Calculated properties

Formula & Space group & System & Theory & Remark & Result \\
\hline
fluorinated β-Ga2O3(010), with 11.6 F per nm² & - & reaction Ga(N2H4)* + N2H4(g) → Ga(N2H4)2* at a top Ga atom (originally bonded to 3 F and 2 O), 1.37 nm² cell & rev-vdW-DF2//r2SCAN+rVV10 & not checked against measurements; a state may be metastable; the surface is metastable, as it has a lower form & energy change on ligand uptake -1.08 eV \\
clean (2 × 1) Si(001) surface & - & band of the antisymmetric Si-Cl stretch of Cl bonded to Si (one mode per cell) at the reacting site after the step SiH2Cl2(g) → SiHCl2* + H* (at the two atoms of one dimer (bare Si and bare C)), 2.4 nm² cell & r2SCAN+rVV10 & not checked against measurements; this method's intensities are noisy on Si and Ge, and weak ones by twofold or more; the product may have lower forms & IR intensity per cell with the field normal to the surface 0.0 km/mol \\
3C-carborundum & F4̄3m & Pᵢ center, charge +5, no free-carrier scattering, 1e20 defects/cm³, 300 K, relaxation-time approximation & r2SCAN + T-matrix and Boltzmann transport & this method missed its lab check on dopants that give free carriers; the defect's scattering is probably a little low; may not be converged in the phonon mesh & phonon frequency at 50% cumulative lattice thermal conductivity 2.8 THz; phonon MFP at 50% thermal conductivity accumulation 1200 nm \\
amorphous In-Ga-Zn oxide (In:Ga:Zn = 3:1:1) & - & In atom (neighbours O at 2.09, 2.15, 2.17, 2.20 and 2.30 Å; nearest metal In at 3.20 Å), defect-free, quenched sample 3 & r2SCAN & not checked against measurements; a learned potential made the glass & initial-state contribution to the In 1s binding energy shift from the average over In atoms in the defect-free film 0.51 eV \\
Cl on O's site in amorphous In-Ga-Zn oxide (In:Ga:Zn = 5:1:6) & - & at an O site originally bonded to Ga at 1.87 Å, Zn at 2.02 Å, Zn at 2.10 Å, Zn at 2.14 Å & HSE06 & a learned potential made the glass; not checked against measurements; one site in one model; may include the glass's own relaxation & trap depth Ec − Et (1+/1-) -0.85 eV \\
aqueous scission of the silicon–oxygen bond in Si(OSiH₃)F₂-OSiH₃ (a molecular model for SiO₂) by H₃PO₄ in the presence of H₃O⁺ & - & 3 further explicit waters, etchant at 1 mol/L, its parts already together, associative path & ωB97M-V/SMD//B3LYP-D4 & this method missed its lab check & maximum Gibbs energy rise from the reactants or any minimum to a later transition state at 25 °C 61.8 kJ/mol; log10 of the per-bond transition state theory rate in s⁻¹ at 25 °C with 1 M preformed etchant complex 2.0 \\
Sb_2 cluster adsorbed on bare tetragonal W₂N(001) adopting the β-Mo₂N structure & - & lowest form found, unreacted with the surface & RPBE & the same calculation in r2SCAN+rVV10 missed its lab check; the surface is metastable, as it has a lower form & island binding energy per atom with respect to well-separated adatoms (> 0 if bound) -1.05 eV; energy to remove one atom from the cluster as an isolated adatom -2.09 eV; Eb/n relative to isolated gas-phase atoms (positive = bound) 3.15 eV \\
the reaction CH* → C* + H* on Ru/Si-terminated CsCl-type RuSi(110) & - & - & r2SCAN+rVV10//rev-vdW-DF2 & not checked against measurements & surface reaction energy ΔE, each adsorbate in its own cell 0.34 eV \\
amorphous oxide of In and Zn in the atomic ratio 2:1 & - & O atom (bonded to 3 In and 1 Zn; 2.95 Å from the defect) at an O vacancy holding one H (charge -1; as H on metal; the missing O was bonded to 3 In and 1 Zn; nearest metals In at 1.8 Å, In at 2.0 Å, Zn at 2.1 Å, In at 3.2 Å and In at 3.4 Å) & r2SCAN & not checked against measurements; a learned potential made the glass; it may ionize in a larger cell; metals trap two of the electrons, and in HSE06 such forms are almost never as stable as charge +1; includes a lasting rearrangement of the glass; without the cell's charged background, about 0.2 eV higher per unit of positive charge; with the core hole its sign may differ & initial-state contribution to the O 1s binding energy shift from the average over O atoms in the defect-free film -0.05 eV; O 1s BE shift (initial state only, same atom, defective minus pristine) 0.20 eV \\
CH₃Cl surface species on a Mo₃Si(110) slab with silicon termination & - & - & optB88-vdW//rev-vdW-DF2 & the same calculation in rev-vdW-DF2 missed its lab check & adsorption energy E_ads (negative = bound) -0.55 eV; reaction energy to form it from the gases CH₄, HCl and H₂ 0.28 eV \\
amorphous InGaZnO4 of low density (5.53 g/cm³) & - & O atom (bonded to 2 In, 1 Ga and 1 Zn; 2.63 Å from the defect) at an O vacancy holding one H (charge -1; as H on metal; the missing O was bonded to 1 In, 1 Ga and 1 Zn; nearest metals Zn at 1.8 Å, In at 2.4 Å, Ga at 2.8 Å, In at 2.9 Å and Zn at 3.0 Å) & r2SCAN & not checked against measurements; a learned potential made the glass; metals trap two of the electrons, and in HSE06 such forms are almost never as stable as charge +1; includes a lasting rearrangement of the glass; without the cell's charged background, about 0.2 eV higher per unit of positive charge; with the core hole its sign may differ & initial-state contribution to the O 1s binding energy shift from the average over O atoms in the defect-free film 0.24 eV; O 1s BE shift (initial state only, same atom, defective minus pristine) -0.03 eV \\
a single Ru adatom on Mo(110) with Ta in a quarter of its top layer & - & - & RPBE & not checked against measurements; the added element's arrangement is assumed & lowest hopping diffusion barrier 0.821 eV \\
Lu₅Pb₃ & P6₃/mcm & r2SCAN structure & PBEsol & - & average Fermi velocity 2.91 ×10⁵ m/s \\
one Ru atom adsorbed on free-standing monolayer h-BN with a six-atom (one-ring) hole whose 6 rim atoms are each capped by one H & - & - & rev-vdW-DF2 on r2SCAN+rVV10 geometries & not checked against measurements; a lower site may be missing; the atom pulls one of the sheet's from its place; a trap on the path costs more to leave; leaving the opening costs more & out-of-plane migration barrier through the layer from the landing site 0.37 eV \\
a single Mo adatom on Cu(100) with Pd in a quarter of its top layer & - & - & transition-state theory on PBEsol with r2SCAN+rVV10's prefactor & not checked against measurements; the added element's arrangement is assumed; the prefactor is assumed, and may be tenfold off & rate constant kex(25 °C) per path for exchange with a surface atom 3300 s⁻¹; rate constant kex(100 °C) per path for exchange with a surface atom 200000 s⁻¹; rate constant kex(250 °C) per path for exchange with a surface atom 2.3e+07 s⁻¹; rate constant kex(400 °C) per path for exchange with a surface atom 3.1e+08 s⁻¹ \\
*Ni(CH₂CHCH₂) → *Ni(CH₂CHCH) + *H on the Ni/Si-terminated NiSi(111) facet & - & - & optB88-vdW//rev-vdW-DF2 & the same calculation in rev-vdW-DF2 missed its lab check; the barrier may be too low, as DFT didn't follow the whole path & activation energy from the adsorbed reactant 1.30 eV \\
formation of [Sn(C₃H₄N₂)(H₂O)₃]²⁺ from [Sn(H₂O)₅]²⁺ and C₃H₄N₂ with release of 2 H₂O in aqueous solution & - & ligand, in any protonation state: pyrazole & LC-ωPBE-D3(BJ)/SMD//B3LYP-D4 with no outer waters & the same calculation in ωB97M-V/SMD missed its lab check; the method's mean absolute error on like measurements is 8.8 log units & log₁₀ K_bind (25 °C) 3.8 \\
amorphous Ga-Zn oxide (Ga:Zn = 1:2) & - & O atom (neighbours Ga at 1.87 Å (which has 4 O), Ga at 1.95 Å (6 O), Zn at 2.06 Å (4 O), Zn at 2.08 Å (4 O); 3.28 Å from the defect) at an O vacancy (charge +1; the missing O was bonded to 2 Ga and 1 Zn; nearest metals Zn at 1.8 Å, Ga at 1.9 Å, Ga at 2.3 Å, Zn at 2.8 Å and Ga at 3.4 Å) & HSE06 on r2SCAN geometries & not checked against measurements; a learned potential made the glass; it may ionize in a larger cell; this form is never the stable one in HSE06 & Fermi contact coupling A_iso of ¹⁷O -39.8 MHz; oxygen-17 principal hyperfine parameter A of smallest magnitude -33.0 MHz; principal value of A(¹⁷O) with the second-largest magnitude -33.1 MHz; largest-magnitude principal value of the ¹⁷O hyperfine tensor -53.3 MHz \\
rearranged, initially bare monoclinic HfO₂(001) surface in which 8.5 O atoms per nm² have each been replaced by 2 F & - & reaction O(surface) + F2(g) → 2 F(surface) + 1/2 O2(g), 1.05 nm² cell & HSE06//r2SCAN+rVV10 & not checked against measurements; a rebuilt layer, which a real surface needn't reach & cumulative average reaction energy up to this coverage, starting from zero -5.05 eV \\
electron-impact dissociative attachment of Ti(GeH₃)Cl₃ gas forming Ti(GeH₃)Cl₂ and Cl⁻ & - & - & B2GP-PLYP-D3(BJ)//ωB97X-D3(BJ) & not checked against measurements & thermodynamic energy threshold E_thr at 0 K 0.90 eV \\
dissociative electron ionization of gaseous (NbF₅)2 to NbF₅⁺, neutral NbF₅ and 2 electrons & - & - & ωB97M-V//ωB97X-D3(BJ) & not checked against measurements & thermodynamic energy threshold E_thr at 0 K 14.23 eV \\
a regular O atom near the interface of amorphous Al2O3 on amorphous In3GaZn2O8 & - & 3.2 Å into the amorphous Al2O3 from interface 2, total charge +1, reaction: O-H → H on another O, sought towards the channel's middle & r2SCAN + harmonic transition-state theory & one path at one site in one model; the bonds that change differ from those named; the products have a lower arrangement; only H's modes are counted, with one too many at the saddle; no tunnelling; not checked against measurements & kr,H/kr,D at 125 °C 0.9; kr,H/kr,D at 400 °C 0.9 \\
ZrO₂ + 3.12 at.% Ba (cation basis), orthorhombic Pbca, antipolar, with 1.56% of O sites empty to balance the dopant charge & - & clamped to the polar phase's (111) plane at -2% biaxial strain, in its own lowest orientation, one quasi-random Zr31BaO63 cell & r2SCAN+rVV10 & - & effective coordination number (ECN) of Ba 7.1; average bond length lav of Ba 2.611 angstrom; effective coordination number (ECN) of Zr 6.7; average bond length lav of Zr 2.134 angstrom; effective coordination number (ECN) of O 3.3; average bond length lav of O 2.133 angstrom \\
amorphous oxide of In and Ga in the atomic ratio 1:1 & - & In atom (bonded to 6 O; 3.78 Å from the defect) at an O vacancy holding two H (charge +2; as one H on metal and a hydroxyl; the missing O was bonded to 1 In and 2 Ga; nearest metals In at 2.0 Å, Ga at 2.2 Å, Ga at 2.2 Å, Ga at 3.2 Å and In at 3.3 Å) & HSE06 on r2SCAN geometries & such values missed their lab check, which had only other elements; a learned potential made the glass; the structure isn't a minimum in HSE06 & nuclear quadrupole interaction constant C_Q(¹¹⁵In) 147 MHz \\
solution equilibrium F^- + [TiF(H₂O)₅]^3+ <=> [TiF₂(H₂O)₄]^2+ + H₂O with water as the solvent & - & - & ωB97M-V/SMD//B3LYP-D4 with no outer waters & this method missed its lab check; the method's mean absolute error on like measurements is 8.1 log units & log₁₀ K_bind (25 °C) 35.4; standard Gibbs free energy change for the reaction at 25 °C -202.0 kJ/mol \\
wurtzite GaN with Ca on 33.3% of the cation sites and Ta on 16.7% of the cation sites & - & stress-free, one quasi-random Ga24Ca16Ta8N48 cell, uniform polarization reversal through the layered hexagonal structure & r2SCAN+rVV10 & - & volume per cation at the transition state 26.37 Å^3; lattice parameter ratio c/a of the transition-state structure 1.233; theoretical energy band gap (at the transition state) 1.66 eV \\
wurtzite gallium mononitride & P6₃mc & O_N center, charge +1 & r2SCAN & - & smallest eigenvalue of the on-site force-constant matrix of O 11.1 eV/Å²; intermediate principal value of the onsite force-constant tensor Φii of the oxygen atom 11.1 eV/Å²; on-site force constant of O along the stiffest direction 11.2 eV/Å² \\
the aqueous cleavage of the Si-Si bond of SiH(SiH3)F-SiH3 (a cluster model of silicon) by water & - & 3 further explicit waters, in pure water, associative path & ωB97M-V/SMD//B3LYP-D4 & this method missed its lab check & maximum Gibbs energy rise from the reactants or any minimum to a later transition state at 25 °C 91.3 kJ/mol; log10 of the Eyring rate constant per bond (s⁻¹) in pure water at 25 °C -3.2 \\
one Ar atom on free-standing graphene with a six-atom hole (one ring) whose 6 rim atoms each carry one H & - & - & transition-state theory on rev-vdW-DF2 on r2SCAN+rVV10 geometries & not checked against measurements; rough, by a factor of ten or more; no tunnelling & decadic logarithm of the sheet penetration rate (s⁻¹ per opening, from free gas at 1 bar, 25 °C) -29.8; decadic logarithm of the sheet penetration rate (s⁻¹ per opening, from free gas at 1 bar, 400 °C) -9.9 \\
fcc aluminium & - & r2SCAN structure & r2SCAN & - & ρ₀λ product (constant mean free path approximation) 5.32 ×10⁻¹⁶ Ω m² \\
a-InGaZnO (In:Ga:Zn = 5:1:3) & - & Ga atom (neighbours O at 1.81, 1.83, 1.83 and 1.92 Å; nearest metal Zn at 3.24 Å; 2.41 Å from the defect) at interstitial H (charge +1; as a hydroxyl; nearest metals Zn at 2.2 Å, Ga at 2.4 Å, In at 2.5 Å, In at 2.8 Å and In at 2.9 Å) & HSE06 ΔSCF on r2SCAN geometries & not checked against measurements; a learned potential made the glass; without the cell's charged background, about 0.2 eV higher per unit of positive charge & ΔEB(Ga 2p) with respect to the pristine-film Ga average -0.07 eV \\
one Ta atom on free-standing pristine monolayer 1H-WSe2 & - & at the transition state for passing through & r2SCAN+rVV10 & the highest hop lies on one face, not in the crossing & distance of the atom from the monolayer mid-plane 3.00 angstrom; Bader partial charge of tantalum 0.87 e; Hirshfeld-partitioned spin magnetization on Ta 2.24 μB; total spin moment M_tot 3 μB; minimum Ta–Se distance 2.42 angstrom; minimum Ta–W distance 3.01 angstrom \\